Relaxed structures from a DFT study of CaO (Fm-3m); in shear on (110) along [1-10]

They can include metastable forms, forms that only their symmetry keeps from distorting, and reference structures, such as a clean host or a free molecule. Many lattices were held, and may come from another functional.

The crystal (CaO), relaxed in r2SCAN with its shear strain held at 1.4% and its other strains free:
{"group": "C2/m", "cell": {"a": 4.759, "b": 4.792, "c": 3.388, "beta": 134.59}, "sites": [["Ca", "2a", 0, 0, 0], ["O", "2b", 0, 0.5, 0]]}

The crystal (CaO), relaxed in r2SCAN with its shear strain held at 3.5% and its other strains free:
{"group": "C2/m", "cell": {"a": 4.714, "b": 4.79, "c": 3.391, "beta": 133.96}, "sites": [["Ca", "2a", 0, 0, 0], ["O", "2b", 0, 0.5, 0]]}

The crystal (CaO), relaxed in r2SCAN with its shear strain held at 7% and its other strains free:
{"group": "C2/m", "cell": {"a": 4.65, "b": 4.785, "c": 3.4, "beta": 132.85}, "sites": [["Ca", "2a", 0, 0, 0], ["O", "2b", 0, 0.5, 0]]}

The crystal (CaO), relaxed in r2SCAN with its shear strain held at 10.5% and its other strains free:
{"group": "C2/m", "cell": {"a": 4.598, "b": 4.778, "c": 3.413, "beta": 131.68}, "sites": [["Ca", "2a", 0, 0, 0], ["O", "2b", 0, 0.5, 0]]}

The crystal (CaO), relaxed in r2SCAN with its shear strain held at 14% and its other strains free:
{"group": "C2/m", "cell": {"a": 4.557, "b": 4.766, "c": 3.431, "beta": 130.46}, "sites": [["Ca", "2a", 0, 0, 0], ["O", "2b", 0, 0.5, 0]]}

The crystal (CaO), relaxed in r2SCAN with its shear strain held at 17.5% and its other strains free:
{"group": "C2/m", "cell": {"a": 4.526, "b": 4.754, "c": 3.453, "beta": 129.19}, "sites": [["Ca", "2a", 0, 0, 0], ["O", "2b", 0, 0.5, 0]]}

The crystal (CaO), relaxed in r2SCAN with its shear strain held at 21% and its other strains free:
{"group": "C2/m", "cell": {"a": 4.504, "b": 4.741, "c": 3.478, "beta": 127.89}, "sites": [["Ca", "2a", 0, 0, 0], ["O", "2b", 0, 0.5, 0]]}

The crystal (CaO), relaxed in r2SCAN with its shear strain held at 28% and its other strains free:
{"group": "C2/m", "cell": {"a": 4.48, "b": 4.712, "c": 3.534, "beta": 125.24}, "sites": [["Ca", "2a", 0, 0, 0], ["O", "2b", 0, 0.5, 0]]}

The crystal (CaO), relaxed in r2SCAN with its shear strain held at 31.5% and its other strains free:
{"group": "C2/m", "cell": {"a": 4.474, "b": 4.698, "c": 3.564, "beta": 123.93}, "sites": [["Ca", "2a", 0, 0, 0], ["O", "2b", 0, 0.5, 0]]}

The crystal (CaO), relaxed in r2SCAN with its shear strain held at 24.5% and its other strains free:
{"group": "C2/m", "cell": {"a": 4.488, "b": 4.726, "c": 3.504, "beta": 126.57}, "sites": [["Ca", "2a", 0, 0, 0], ["O", "2b", 0, 0.5, 0]]}

The crystal (CaO), relaxed in PBEsol with its shear strain held at 1.4% and its other strains free:
{"group": "C2/m", "cell": {"a": 4.732, "b": 4.764, "c": 3.369, "beta": 134.59}, "sites": [["Ca", "2a", 0, 0, 0], ["O", "2b", 0, 0.5, 0]]}

The crystal (CaO), relaxed in PBEsol with its shear strain held at 3.5% and its other strains free:
{"group": "C2/m", "cell": {"a": 4.688, "b": 4.763, "c": 3.372, "beta": 133.96}, "sites": [["Ca", "2a", 0, 0, 0], ["O", "2b", 0, 0.5, 0]]}

The crystal (CaO), relaxed in PBEsol with its shear strain held at 7% and its other strains free:
{"group": "C2/m", "cell": {"a": 4.624, "b": 4.757, "c": 3.381, "beta": 132.86}, "sites": [["Ca", "2a", 0, 0, 0], ["O", "2b", 0, 0.5, 0]]}

The crystal (CaO), relaxed in PBEsol with its shear strain held at 10.5% and its other strains free:
{"group": "C2/m", "cell": {"a": 4.573, "b": 4.749, "c": 3.393, "beta": 131.66}, "sites": [["Ca", "2a", 0, 0, 0], ["O", "2b", 0, 0.5, 0]]}

The crystal (CaO), relaxed in PBEsol with its shear strain held at 14% and its other strains free:
{"group": "C2/m", "cell": {"a": 4.533, "b": 4.738, "c": 3.412, "beta": 130.43}, "sites": [["Ca", "2a", 0, 0, 0], ["O", "2b", 0, 0.5, 0]]}

The crystal (CaO), relaxed in PBEsol with its shear strain held at 17.5% and its other strains free:
{"group": "C2/m", "cell": {"a": 4.504, "b": 4.725, "c": 3.435, "beta": 129.18}, "sites": [["Ca", "2a", 0, 0, 0], ["O", "2b", 0, 0.5, 0]]}

The crystal (CaO), relaxed in PBEsol with its shear strain held at 21% and its other strains free:
{"group": "C2/m", "cell": {"a": 4.482, "b": 4.712, "c": 3.461, "beta": 127.89}, "sites": [["Ca", "2a", 0, 0, 0], ["O", "2b", 0, 0.5, 0]]}

The crystal (CaO), relaxed in PBEsol with its shear strain held at 28% and its other strains free:
{"group": "C2/m", "cell": {"a": 4.459, "b": 4.683, "c": 3.517, "beta": 125.26}, "sites": [["Ca", "2a", 0, 0, 0], ["O", "2b", 0, 0.5, 0]]}

The crystal (CaO), relaxed in PBEsol with its shear strain held at 31.5% and its other strains free:
{"group": "C2/m", "cell": {"a": 4.455, "b": 4.668, "c": 3.549, "beta": 123.94}, "sites": [["Ca", "2a", 0, 0, 0], ["O", "2b", 0, 0.5, 0]]}

The crystal (CaO), relaxed in PBEsol with its shear strain held at 24.5% and its other strains free:
{"group": "C2/m", "cell": {"a": 4.468, "b": 4.697, "c": 3.488, "beta": 126.58}, "sites": [["Ca", "2a", 0, 0, 0], ["O", "2b", 0, 0.5, 0]]}

The crystal (CaO), relaxed in RPBE with its shear strain held at 1.4% and its other strains free:
{"group": "Fmmm", "cell": {"a": 4.853, "b": 4.886, "c": 4.921}, "sites": [["Ca", "4a", 0, 0, 0], ["O", "4b", 0, 0, 0.5]]}

The crystal (CaO), relaxed in RPBE with its shear strain held at 3.5% and its other strains free:
{"group": "C2/m", "cell": {"a": 4.807, "b": 4.884, "c": 3.458, "beta": 133.97}, "sites": [["Ca", "2a", 0, 0, 0], ["O", "2b", 0, 0.5, 0]]}

The crystal (CaO), relaxed in RPBE with its shear strain held at 7% and its other strains free:
{"group": "C2/m", "cell": {"a": 4.742, "b": 4.877, "c": 3.469, "beta": 132.88}, "sites": [["Ca", "2a", 0, 0, 0], ["O", "2b", 0, 0.5, 0]]}

The crystal (CaO), relaxed in RPBE with its shear strain held at 10.5% and its other strains free:
{"group": "C2/m", "cell": {"a": 4.69, "b": 4.867, "c": 3.487, "beta": 131.77}, "sites": [["Ca", "2a", 0, 0, 0], ["O", "2b", 0, 0.5, 0]]}

The crystal (CaO), relaxed in RPBE with its shear strain held at 14% and its other strains free:
{"group": "C2/m", "cell": {"a": 4.649, "b": 4.854, "c": 3.51, "beta": 130.61}, "sites": [["Ca", "2a", 0, 0, 0], ["O", "2b", 0, 0.5, 0]]}

The crystal (CaO), relaxed in RPBE with its shear strain held at 17.5% and its other strains free:
{"group": "C2/m", "cell": {"a": 4.618, "b": 4.839, "c": 3.538, "beta": 129.44}, "sites": [["Ca", "2a", 0, 0, 0], ["O", "2b", 0, 0.5, 0]]}

The crystal (CaO), relaxed in RPBE with its shear strain held at 21% and its other strains free:
{"group": "C2/m", "cell": {"a": 4.595, "b": 4.823, "c": 3.57, "beta": 128.25}, "sites": [["Ca", "2a", 0, 0, 0], ["O", "2b", 0, 0.5, 0]]}

The crystal (CaO), relaxed in RPBE with its shear strain held at 28% and its other strains free:
{"group": "C2/m", "cell": {"a": 4.569, "b": 4.79, "c": 3.644, "beta": 125.87}, "sites": [["Ca", "2a", 0, 0, 0], ["O", "2b", 0, 0.5, 0]]}

The crystal (CaO), relaxed in RPBE with its shear strain held at 31.5% and its other strains free:
{"group": "C2/m", "cell": {"a": 4.564, "b": 4.773, "c": 3.686, "beta": 124.7}, "sites": [["Ca", "2a", 0, 0, 0], ["O", "2b", 0, 0.5, 0]]}

The crystal (CaO), relaxed in RPBE with its shear strain held at 24.5% and its other strains free:
{"group": "C2/m", "cell": {"a": 4.579, "b": 4.807, "c": 3.606, "beta": 127.06}, "sites": [["Ca", "2a", 0, 0, 0], ["O", "2b", 0, 0.5, 0]]}
